DFT results

Crystal, Symmetry, System, Theory, Remark, Result
Si2N2O, Cmc21, "sinoite structure, axes c < b < a, in tension along [010], other stresses relaxed", r2SCAN, -, smallest Christoffel matrix eigenvalue ρv² over all directions at 27.5% tensile strain 33.4 GPa
iron, No. 229, "sheared along [11-1] on (123), cell otherwise free to relax", PBEsol, -, lowest Christoffel eigenvalue ρv² over all propagation directions at 17.5% shear strain 11.1 GPa
titanium diboride, No. 191, "AlB2 prototype, [2-1-10] tensile loading, all other stresses zero", r2SCAN, -, smallest Christoffel matrix eigenvalue ρv² over all directions at 15% tensile strain 109.6 GPa; smallest Christoffel matrix eigenvalue ρv² over all directions at 17.5% tensile strain 21.0 GPa
Rh2Si (rhodium silicide), No. 62, "isostructural with Co2Si, axes chosen so that b < a < c, pulled parallel to [100], only the axial stress nonzero", r2SCAN, -, smallest Christoffel matrix eigenvalue ρv² over all directions at 17.5% tensile strain 8.7 GPa
table salt, No. 225, "sheared along [11-2] on (111), cell otherwise free to relax", r2SCAN, -, lowest Christoffel eigenvalue ρv² over all propagation directions at 21% shear strain 6.1 GPa; lowest Christoffel eigenvalue ρv² over all propagation directions at 24.5% shear strain 4.0 GPa
platinum dialuminide, No. 225, "C1 (fluorite) structure, fully relaxed tensile deformation in the [210] direction", r2SCAN, -, smallest Christoffel matrix eigenvalue ρv² over all directions at 7.5% tensile strain 5.5 GPa
iridium dioxide, No. 136, "rutile-type, (010)[001] shear, all other stress components relaxed", r2SCAN, "run without spin, though a magnetic state lies lower at the highest stress", lowest Christoffel eigenvalue ρv² over all propagation directions at 38.5% shear strain 30.8 GPa
cobalt disilicide, No. 225, "CaF2-type, under pure shear stress on (111) along [11-2]", r2SCAN, -, lowest Christoffel eigenvalue ρv² over all propagation directions at 17.5% shear strain 15.0 GPa
trimolybdenum silicide, No. 223, "Cr3Si prototype, [110] tensile loading, all other stresses zero", r2SCAN, past the first instability in r2SCAN, smallest Christoffel matrix eigenvalue ρv² over all directions at 20% tensile strain 22.0 GPa
Sb2Te3, R-3m, "tetradymite structure, in tension along [2-1-10], other stresses relaxed", r2SCAN+rVV10, past the first instability in r2SCAN+rVV10, smallest Christoffel matrix eigenvalue ρv² over all directions at 7.5% tensile strain 9.9 GPa; smallest Christoffel matrix eigenvalue ρv² over all directions at 10% tensile strain 6.9 GPa; smallest Christoffel matrix eigenvalue ρv² over all directions at 13.8% tensile strain 1.4 GPa; smallest Christoffel matrix eigenvalue ρv² over all directions at 22.5% tensile strain -1.0 GPa
ruthenium metal, No. 225, "(111)[11-2] shear at a constant hydrostatic pressure of 4 GPa, other stress components relaxed, stress and strain relative to the hydrostatic state", r2SCAN, past the first instability in r2SCAN, lowest Christoffel eigenvalue ρv² over all propagation directions at 10.5% shear strain 133.9 GPa; lowest Christoffel eigenvalue ρv² over all propagation directions at 14% shear strain 103.7 GPa; lowest Christoffel eigenvalue ρv² over all propagation directions at 21% shear strain 6.4 GPa
ruthenium oxide, No. 136, "rutile type, tensile loading in the [100] direction, transverse and shear stresses relaxed", r2SCAN, "run without spin, though a magnetic state lies lower at the highest stress", smallest Christoffel matrix eigenvalue ρv² over all directions at 15% tensile strain 60.8 GPa
tungsten, No. 223, "A15 structure, (001)[110] shear, all other stress components relaxed", r2SCAN, past the first instability in r2SCAN, lowest Christoffel eigenvalue ρv² over all propagation directions at 28% shear strain -6.1 GPa
indium(III) nitride, No. 186, "wurtzite, uniaxial tension along [10-10], all other stress components relaxed", r2SCAN, -, smallest Christoffel matrix eigenvalue ρv² over all directions at 16.2% tensile strain 13.3 GPa